Computed values

Formula & Space group & Functional & Result & experimental value \\
\hline
O12 Pb1 Sn3 Zn4 & R3, #146 & G0W0 from r²SCAN & calculated G₀W₀ gap 2.72 eV & - \\
rock-salt YN & Fm$\bar{3}$m, #225 & r²SCAN+rVV10 & calculated band gap 0.5 eV & band gap 1.5 eV \\
Al2O3: α-Al2O3 with 1 O and 4 H added, in charge state +2, structure 6249ec & - & PBEsol & E − E$_{initial}$ -0.45 eV & - \\
TiRe (B$_{2}$) with Re richness of 0.2 & - & PBE (five facets) & averaged surface energy 1.64 J m-2; area fraction of the dominant facets 91.8 %; average of the surface stress 0.477 N/m & - \\